Simulation summary

With r2SCAN meta-GGA, we obtain for scandium telluride (Sc8Te) (space group No. 189) a zero point swelling of 0.41 % of volume, a volume at 300 K of 24.72 Å³/atom, a density at 300 K of 3.64 g/cm³, a static bulk modulus of 60 GPa, a bulk modulus at 0 K of 59 GPa and a bulk modulus at 300 K of 58 GPa.
With r2SCAN meta-GGA, we obtain for CsCl-type IrAl a zero point swelling of 0.41 % of volume, a volume at 300 K of 13.52 Å³/atom, a density at 300 K of 13.46 g/cm³, a static bulk modulus of 250 GPa, a bulk modulus at 0 K of 246 GPa and a bulk modulus at 300 K of 242 GPa. Experimentally, it has a density of 13.709 g/cm³ (X-ray).
With r2SCAN meta-GGA, we obtain for hexagonal Ni3N a zero point swelling of 0.67 % of volume, a volume at 300 K of 9.71 Å³/atom, a density at 300 K of 8.12 g/cm³, a static bulk modulus of 219 GPa, a bulk modulus at 0 K of 212 GPa and a bulk modulus at 300 K of 207 GPa. Experiment gives Ni3N (hexagonal, P6322) a density of 7.66 g/cm³.
With r2SCAN meta-GGA, we obtain for zirconium titanium arsenide (ZrTiAs) (space group No. 139) a zero point swelling of 0.38 % of volume, a volume at 300 K of 17.84 Å³/atom, a density at 300 K of 6.64 g/cm³, a static bulk modulus of 144 GPa, a bulk modulus at 0 K of 142 GPa and a bulk modulus at 300 K of 139 GPa.